According to r2SCAN, Ba3FeTa2O9 (space group P-3m1) (remark: doubtful: the run may have ended in a false, metastable or unconverged electronic or spin state) has a density of states within about 0.4 eV of the Fermi level of 0.172 states/eV per atom and a spin polarisation near the Fermi level of -99.94 %. According to r²SCAN+D3(BJ), Au4Ga4Se7Te (space group P3m1) has a density of states within about 0.4 eV of the Fermi level of 0.480 states/eV per atom. At the BEEF-vdW level, Cu3AlGa2Te6 (space group P31m) shows a density of states within about 0.4 eV of the Fermi level of 0.255 states/eV per atom. According to PBEsol, Co2Cu3NiAl6 (space group Pm) (+3% uniaxial strain along [001]) has a density of states within about 0.4 eV of the Fermi level of 0.385 states/eV per atom, an energy relative to the unstrained cell of 6.490 meV/atom and a uniaxial stress, positive in tension of 5.959 GPa. At the PBEsol level, Ge6Se5 (space group C2/m) shows a density of states within about 0.4 eV of the Fermi level of 0.348 states/eV per atom. At the HSE06 level, MoSn3S2Se6 (space group P3m1) (remark: doubtful: the average over energy may be far from the value at the Fermi level itself, and can even change the other way) shows a density of states within about 0.4 eV of the Fermi level of 0.138 states/eV per atom. According to r²SCAN-L, Ag3AlS4 (space group Amm2) has a density of states within about 0.4 eV of the Fermi level of 0.576 states/eV per atom. At the LDA level, Nb2Pt2Se5Te3 (space group P3m1) (on the lattice of Ti2Pt2Se5Te3) (remark: doubtful: the average over energy may be far from the value at the Fermi level itself, and can even change the other way) shows a density of states within about 0.4 eV of the Fermi level of 0.552 states/eV per atom.